Calculations on NiAs-type BeTe (P63/mmc) with r²SCAN+rVV10 yield a hyperbolic bandwidth of 0.00 eV, a CIELAB chroma C*_ab of 14, a lightness L* of 79, an a* of -10, a color coordinate b* of 10 and a lowest principal plasma energy of 2.16 eV. Calculations on Li₂Hg₃PbBi₄ (P4/mmm, tetragonal) with r²SCAN+rVV10 yield a hyperbolic bandwidth of 0.00 eV, a CIELAB chroma C*_ab of 3, a lightness L* of 95, an a* of 0.00, a color coordinate b* of 3 and a lowest principal plasma energy of 4.91 eV. Calculations on B2 SnSb with r2SCAN yield a hyperbolic bandwidth of 0.00 eV, a CIELAB chroma C*_ab of 5, a lightness L* of 91, an a* of 1, a color coordinate b* of -5 and a lowest principal plasma energy of 10.38 eV. Calculations on MoSi (P4/nmm, tetragonal) with r2SCAN yield a hyperbolic bandwidth of 0.00 eV, a CIELAB chroma C*_ab of 4, a lightness L* of 78, an a* of 0.00, a color coordinate b* of 4 and a lowest principal plasma energy of 3.48 eV. With r²SCAN+rVV10, we obtain for Li₂HgZn (Fm3̄m, cubic) a hyperbolic bandwidth of 0.00 eV, a CIELAB chroma C*_ab of 3, a lightness L* of 92, an a* of -2, a color coordinate b* of -3 and a lowest principal plasma energy of 8.54 eV. Calculations on Ti₂CCl₂ MXene with r²SCAN+rVV10 yield a hyperbolic bandwidth of 0.98 eV, a CIELAB chroma C*_ab of 14, a lightness L* of 57, an a* of 12, a color coordinate b* of 7 and a lowest principal plasma energy of 0.24 eV. Calculations on Ti2CO (R-3m) with r2SCAN yield a hyperbolic bandwidth of 0.63 eV, a CIELAB chroma C*_ab of 25, a lightness L* of 77, an a* of -4, a color coordinate b* of 24 and a lowest principal plasma energy of 3.32 eV. Calculations on BaSnGe4 (P6/mmm) with r2SCAN yield a hyperbolic bandwidth of 1.17 eV, a CIELAB chroma C*_ab of 1, a lightness L* of 87, an a* of 1, a color coordinate b* of 1 and a lowest principal plasma energy of 2.91 eV. With r2SCAN, we obtain for Na₅Hg₃ (P6₃/mcm, hexagonal) a hyperbolic bandwidth of 0.00 eV, a CIELAB chroma C*_ab of 2, a lightness L* of 91, an a* of 0.00, a color coordinate b* of -2 and a lowest principal plasma energy of 3.78 eV. With r2SCAN, we obtain for MgNiIn2 (Cmcm) a hyperbolic bandwidth of 0.00 eV, a CIELAB chroma C*_ab of 8, a lightness L* of 80, an a* of -1, a color coordinate b* of -8 and a lowest principal plasma energy of 4.46 eV. Calculations on HfTe₂Se (P2₁/m, monoclinic) with r²SCAN+rVV10 yield a hyperbolic bandwidth of 0.04 eV, a CIELAB chroma C*_ab of 6, a lightness L* of 72, an a* of -3, a color coordinate b* of 5 and a lowest principal plasma energy of 0.63 eV. With r2SCAN, we obtain for SrCaCu₄As₄ (P4mm, tetragonal) a hyperbolic bandwidth of 0.50 eV, a CIELAB chroma C*_ab of 8, a lightness L* of 64, an a* of -1, a color coordinate b* of -8 and a lowest principal plasma energy of 2.50 eV. With r2SCAN, we obtain for Li₂Mg₂HgCd₅ (Amm2, orthorhombic) a hyperbolic bandwidth of 0.00 eV, a CIELAB chroma C*_ab of 1, a lightness L* of 91, an a* of 0.00, a color coordinate b* of 0.00 and a lowest principal plasma energy of 5.85 eV. Calculations on Mg₂AuGa₃ (R3̄m, rhombohedral) with r2SCAN yield a hyperbolic bandwidth of 0.00 eV, a CIELAB chroma C*_ab of 0.00, a lightness L* of 91, an a* of 0.00, a color coordinate b* of 0.00 and a lowest principal plasma energy of 7.80 eV. Calculations on PtCdSn (P4/nmm, tetragonal) with r2SCAN yield a hyperbolic bandwidth of 0.00 eV, a CIELAB chroma C*_ab of 22, a lightness L* of 88, an a* of -1, a color coordinate b* of 22 and a lowest principal plasma energy of 5.54 eV. With r2SCAN, we obtain for PtInAl (Cmce, orthorhombic) a hyperbolic bandwidth of 0.00 eV, a CIELAB chroma C*_ab of 5, a lightness L* of 83, an a* of 4, a color coordinate b* of 3 and a lowest principal plasma energy of 5.54 eV. With r2SCAN, we obtain for ScZrP (Pnma, orthorhombic) a hyperbolic bandwidth of 0.00 eV, a CIELAB chroma C*_ab of 6, a lightness L* of 76, an a* of 2, a color coordinate b* of 5 and a lowest principal plasma energy of 2.01 eV. With r2SCAN, we obtain for CaIn₆Sn₂ (Fmmm, orthorhombic) a hyperbolic bandwidth of 0.00 eV, a CIELAB chroma C*_ab of 2, a lightness L* of 93, an a* of 1, a color coordinate b* of 2 and a lowest principal plasma energy of 6.03 eV. Calculations on LiMgIn₄ (P4/mmm, tetragonal) with r2SCAN yield a hyperbolic bandwidth of 0.00 eV, a CIELAB chroma C*_ab of 1, a lightness L* of 94, an a* of 0.00, a color coordinate b* of 1 and a lowest principal plasma energy of 7.38 eV. With r²SCAN+rVV10, we obtain for Sc6RhTe2 (P-62m) a hyperbolic bandwidth of 0.00 eV, a CIELAB chroma C*_ab of 10, a lightness L* of 73, an a* of 6, a color coordinate b* of 8 and a lowest principal plasma energy of 1.50 eV. Calculations on HfRhGa (P6̄2m, hexagonal) with r2SCAN yield a hyperbolic bandwidth of 0.00 eV, a CIELAB chroma C*_ab of 4, a lightness L* of 76, an a* of -2, a color coordinate b* of -4 and a lowest principal plasma energy of 2.56 eV. Calculations on CaPdSb (Pnma, orthorhombic) with r2SCAN yield a hyperbolic bandwidth of 0.00 eV, a CIELAB chroma C*_ab of 9, a lightness L* of 64, an a* of -5, a color coordinate b* of -8 and a lowest principal plasma energy of 3.05 eV. Calculations on Ni₂Be₂Al (I4/mmm, tetragonal) with r2SCAN yield a hyperbolic bandwidth of 0.00 eV, a CIELAB chroma C*_ab of 5, a lightness L* of 75, an a* of 3, a color coordinate b* of 4 and a lowest principal plasma energy of 2.36 eV. Calculations on Ti₂RuC (I4mm, tetragonal) with r2SCAN yield a hyperbolic bandwidth of 0.00 eV, a CIELAB chroma C*_ab of 1, a lightness L* of 81, an a* of 1, a color coordinate b* of -1 and a total solar absorptance of a smooth, flat surface of 43 %. With r²SCAN+rVV10, we obtain for SrMgZnTe (F4̄3m, cubic) a hyperbolic bandwidth of 0.00 eV, a CIELAB chroma C*_ab of 10, a lightness L* of 70, an a* of 4, a color coordinate b* of -9 and a lowest principal plasma energy of 3.86 eV. With r2SCAN, we obtain for Ca3Ga2Si4 (P-62m) a hyperbolic bandwidth of 0.00 eV, a CIELAB chroma C*_ab of 17, a lightness L* of 60, an a* of 7, a color coordinate b* of -16 and a lowest principal plasma energy of 3.10 eV. With r2SCAN, we obtain for orthorhombic PdSn a hyperbolic bandwidth of 0.00 eV, a CIELAB chroma C*_ab of 1, a lightness L* of 82, an a* of 0.00, a color coordinate b* of 1 and a lowest principal plasma energy of 4.76 eV. With r2SCAN, we obtain for HfTaB₄ (Immm, orthorhombic) a hyperbolic bandwidth of 0.00 eV, a CIELAB chroma C*_ab of 12, a lightness L* of 79, an a* of 1, a color coordinate b* of 12 and a lowest principal plasma energy of 6.82 eV. With r2SCAN, we obtain for MgTi₅N₆ (C2/m, monoclinic) a hyperbolic bandwidth of 0.00 eV, a CIELAB chroma C*_ab of 44, a lightness L* of 66, an a* of 29, a color coordinate b* of 34 and a lowest principal plasma energy of 4.22 eV. Calculations on CaZrS₂ (R3̄m, rhombohedral) with r2SCAN yield a hyperbolic bandwidth of 0.83 eV, a CIELAB chroma C*_ab of 20, a lightness L* of 77, an a* of -2, a color coordinate b* of 20 and a lowest principal plasma energy of 2.78 eV. Calculations on CaPd₂In (Fm3̄m, cubic) with r2SCAN yield a hyperbolic bandwidth of 0.00 eV, a CIELAB chroma C*_ab of 17, a lightness L* of 80, an a* of 4, a color coordinate b* of 17 and a lowest principal plasma energy of 6.93 eV. With r2SCAN, we obtain for MgNiGa₅ (P4/mmm, tetragonal) a hyperbolic bandwidth of 0.00 eV, a CIELAB chroma C*_ab of 3, a lightness L* of 89, an a* of -2, a color coordinate b* of 2 and a lowest principal plasma energy of 6.64 eV.